Compound	Space group	Method	Effective mass of electrons [m₀]
C16H6O8Pb2	C2/m	r2SCAN+rVV10	0.98
MnHgCs2Cl6	Fm-3m	r2SCAN+U+rVV10	0.32
Al2O3	P-31c	r2SCAN meta-GGA	0.41
ordered AgBr0.75Cl0.25	Pmmn	r2SCAN+rVV10	0.26
Na4OBr2	I4/mmm	r2SCAN meta-GGA	0.35
Gd3CBr5	P-1	r2SCAN+rVV10	4.40
Na2Hg3S4	Pbca	r2SCAN meta-GGA	0.48
P2TeO7	P-1	r2SCAN meta-GGA	1.30
TaCrBa2S6	Fm-3m	r2SCAN meta-GGA	0.60
PdCs2F6	Fm-3m	r2SCAN meta-GGA	5.30
Ir2CuBa4O9	P1	r2SCAN meta-GGA	3.20
C16H13NO3	P-1	r2SCAN+rVV10	5.00
AgScSnS4	Imma	r2SCAN meta-GGA	0.24
Ta2BaK2O7	I4/mmm	r2SCAN meta-GGA	0.48
Al2Ge2O7	P21/c	r2SCAN meta-GGA	0.40
OsK2Br6	C2/m	r2SCAN+rVV10	5.70
NbZrFeCaO7	C2/c	r2SCAN+U	17.00
Rb3ScO6H6	R-3c	r2SCAN meta-GGA	0.54
K2PO2N	Cmcm	r2SCAN meta-GGA	0.53
K2TlMoF6	P21/c	r2SCAN+U	1.10
ErAsTe	Pnma	r2SCAN meta-GGA	0.20
LaNiTeO6	C2	r2SCAN+U	3.50
CHF2KO4S2	P21/c	r2SCAN+rVV10	8.50
pyroxene ZnCaGe2O6	-	r2SCAN meta-GGA	0.37
K3UGe2O8	P-3m1	r2SCAN+U	3.30
ZrCs4O4	P21/c	r2SCAN+rVV10	0.49
NiZn2F6	C2/m	r2SCAN+U	21.00
V3MgY4O12	P-1	r2SCAN+U	15.00
Cs3Mo2O8H	C2/m	r2SCAN meta-GGA	4.10
Ba3F8	Cm	r2SCAN meta-GGA	33.00
hexagonal MnHoO3	P63cm	r2SCAN+U	1.00
IrPaCsO6	Imma	r2SCAN meta-GGA	1.00